First-principles data

Formula, Space group, Method, Mean electron mass [electron masses]
RbCdYBr6, "P312, trigonal", PBEsol, 0.56
LuInV2O8, "I-4m2, tetragonal", r2SCAN, 2.14